CuAsTe3 (Cmc21), (110) surface, 12.4 Å film / DFT-PBEsol / computed E_gap: 0.00 eV
Cu8Si (I4/mmm), (100) surface, 11.3 Å slab / DFT-HSE06 / computed E_gap: 0.00 eV
Ir4Pt5 (I4/mmm), (100) surface, 12.4 Å slab / DFT-HSE06 / computed E_gap: 0.00 eV
CsRu2As2 (I4/mmm), (101) surface, 15.5 Å slab / DFT-HSE06 / computed E_gap: 0.00 eV
W2RuSe4 (P-1), (001) surface, 13.4 Å film / GW (G0W0@r2SCAN) / computed E_gap: 1.05 eV
Pb4Sn2S2Te3Se (Amm2) / DFT-HSE06 (remark: doubtful: the cells may differ in a second way, such as a distortion that only some of them made, so their differences needn't come from the stated change) / computed E_gap: 1.02 eV
ZrTi5Ge3 (Amm2) / DFT-r2SCAN / computed E_gap: 0.00 eV
A-type lanthanum oxide, (10-11) surface, 5.9 Å slab / HISS+SOC / computed E_gap: 3.18 eV [experiment: bulk La2O3 (P-3m1): band gap = 6.0 eV (approximate)]
SrPF (Cmcm) / optB88-vdW / computed E_gap: 0.00 eV
Hf3Zr3AuSb2 (P-62m) / EV93 / computed E_gap: 0.00 eV
NbVO5 (P4/nmm), (100) surface, 13.5 Å film / optPBE-vdW / computed E_gap: 2.00 eV
Ag3AsS4 (Pmn21), (100) surface, 7.7 Å film / BLYP+D3 / computed E_gap: 1.57 eV
Cu2SiO3 (Cmc2_1) / GW (G0W0@PBEsol) / computed E_gap: 2.76 eV
Y3RhPd2In2Sn (Amm2), (010) surface, 19.7 Å slab / DFT-HSE06 / computed E_gap: 0.00 eV
Zr2Te (C2/m) / DFT-HSE06 / computed E_gap: 0.00 eV
InGa3BP5 (Cm) / DFT-HSE06 / computed E_gap: 0.88 eV
InGa3N2Sb2 (R3m), (11-20) surface, 7.6 Å slab / DFT-r2SCAN / computed E_gap: 0.27 eV
Co3Ni2 (R-3m), (11-20) surface, 7.3 Å slab / DFT-PBEsol / computed E_gap: 0.00 eV
Cu2HPS4 (P1) / DFT-r2SCAN / computed E_gap: 1.58 eV
MgCdTe2 (Pmc2_1), (110) surface, 7.9 Å slab / DFT-r2SCAN / computed E_gap: 2.40 eV
Ta4FeCo (I422), (100) surface, 6.0 Å slab / HISS / computed E_gap: 0.00 eV
Rb2HgO2 (I4/mmm), (110) surface, 8.7 Å slab / HSE12s+SOC / computed E_gap: 3.68 eV
Ba2SbSnP (P2_1/m), (010) surface, 4.6 Å slab / HSEsol / computed E_gap: 0.82 eV
Ca5N2SeS (Cm) / DFT-HSE06 / computed E_gap: 2.22 eV